Simulation summary

r²SCAN run on Ti2Mo(001) (I4/mmm), 18.9 Å thick layer finished: surface energy = 1.54 J/m2
r²SCAN run on Hf2In5 (P4/mbm) finished: formation energy = -0.25 eV/atom
HSE12s run on Ba2IrPt3Ge4 (P-4m2), Cs replacing Ba (Cs_Ba), 1 out of 8 (remark: doubtful: the cells may differ in a second way, such as a distortion that only some of them made, so their differences needn't come from the stated change) finished: density of states within about 0.4 eV of the Fermi level = 0.422 states/eV per atom
HSE06 run on LaNi2SbN (Cmcm), (100) surface, 7.5 Å film finished: density of states within about 0.2 eV of the Fermi level = 0.428 states/eV per atom
HSE06 run on MnSe (Amm2) finished: calculated widest gap near the Fermi level = 2.434 eV, calculated gap between filled and empty levels = 2.434 eV, largest spin moment on one atom = 4.535 μB [expt.: MnSe (NaCl type, Fm-3m): band gap 2.5 eV]
HISS run on CdGaNO(010) (Pca21), 13.8 Å thick layer (remark: doubtful: it includes the strain energy of another functional's geometry) finished: surface energy = 0.98 J/m2
r²SCAN run on Y3CBi (P63/mmc) finished: lattice constant a = 6.817 Å, lattice constant c = 6.085 Å, density = 6.614 g/cm³, mean distance to the nearest neighbour = 2.615 Å, shortest distance between two atoms = 2.416 Å
r²SCAN run on Y3Co(001) (Pnma), 15.4 Å thick layer finished: work function = 3.36 eV
AM05 run on Ag2In2GaSn3 (C222) finished: density of states within about 0.4 eV of the Fermi level = 0.374 states/eV per atom
PBEsol run on AgFeRh4Ga2 (P4/mmm) finished: volume = 13.7 Å³/atom
HSE06 run on CaIrGaAl(11-20) (R3m), 8.5 Å thick layer finished: work function = 4.07 eV
HSEsol run on Cu3Au-type Pt3Sn, Mo replacing Sn (Mo_Sn), 1 out of 8 finished: density of states within about 0.4 eV of the Fermi level = 0.275 states/eV per atom, spin polarisation near the Fermi level = 12.22 %, net spin moment of the cell = 2.085 μB, largest spin moment on one atom = 1.487 μB
HSE06 run on Mg5ZnGa6(001) (Immm), 19.0 Å thick layer (remark: doubtful: it includes the strain energy of another functional's geometry) finished: surface energy = 0.68 J/m2
r²SCAN run on Ba3V2O8 (R-3m), P substituting for O (5-fold site), 3.12% P finished: net spin moment of the cell = 1 μB, largest spin moment on one atom = 0.417 μB
HSE06 run on Mg3HfTiMnN6 (C2) (remark: doubtful) finished: electron effective mass = 0.44 m_e
PBEsol run on La2Rh2In(100) (P4/mbm), 3.8 Å thick layer finished: surface energy = 1.11 J/m2
PBEsol run on Y2ScZr3N6 (C2/m) finished: volume = 12.4 Å³/atom
r²SCAN run on Cd3Zn3Se5Te (P3m1) finished: lattice constant a = 4.214 Å, lattice constant c = 20.85 Å
r²SCAN run on LaSc3Al8 (P3m1), neutral Al vacancy (V_Al) (next to 6 Al, 2 La and 4 Sc), 36-atom supercell, elemental reference states finished: formation energy = 1.93 eV
MACE-MPA-0 (machine-learned potential) run on CdZn2SeTe2 (Cm), P substituting for Te (next to 2 Cd and 2 Zn), 1 in 12 finished: substitution energy = 0.74 eV
r²SCAN+rVV10 run on Sc5Co2In4 (Pbam), (100) surface, 3.7 Å film finished: magnetic moment = 0.22 μB/atom
PBEsol run on Sr2YS3 (P-3m1), neutral Y vacancy (V_Y), supercell size: 24 atoms finished: density of states within about 0.4 eV of the Fermi level = 0.165 states/eV per atom
rev-vdW-DF2 run on WPt2Ni (I4/mmm) finished: density of states within about 0.2 eV of the Fermi level = 0.711 states/eV per atom, mean Fermi velocity = 3.399 10⁵ m/s
r²SCAN run on La5IrGa2 (Pbam), neutral La vacancy (V_La) (next to 1 Ir), supercell size: 32 atoms finished: largest shift of a host atom = 0.696 Å
r²SCAN+D3(BJ) run on NbMo2Si6 (C222), neutral Nb on the Mo site (Nb_Mo), supercell size: 36 atoms finished: density of states within about 0.4 eV of the Fermi level = 0.263 states/eV per atom
HISS run on Fe5Co3(100) (I4/mmm), 9.9 Å thick layer finished: calculated band gap = 0.00 eV
TM run on Na2LiNb3Rh3In3 (Imm2) (remark: doubtful: it includes the strain energy of another functional's geometry) finished: formation energy = -0.14 eV/atom
PBEsol run on YZr3Al8 (P3m1), Na substituting for Zr (next to 12 Al, 3 Y and 1 Zr), 1 in 9 finished: lattice constant a = 5.311 Å, lattice constant c = 8.872 Å, mean distance from the doped site to its 16 nearest neighbours = 3.224 Å, change in volume per atom = 0.769 %
MACE-MPA-0 (machine-learned potential) run on Sn4SiGe3 (P3m1) finished: volume = 28.4 Å³/atom
MACE-MPA-0+D3(BJ) (machine-learned potential) run on Sb4O7 (P-1) finished: volume = 14.8 Å³/atom
PBEsol run on WGe2 (I4/mmm), Mn replacing Ge (Mn_Ge), 1 out of 18 finished: density of states within about 0.4 eV of the Fermi level = 0.315 states/eV per atom, spin polarisation near the Fermi level = 12.99 %, net spin moment of the cell = 3.51 μB, largest spin moment on one atom = 3.265 μB
HSEsol+SOC run on InTaOBr4 (C2) finished: calculated band gap = 1.45 eV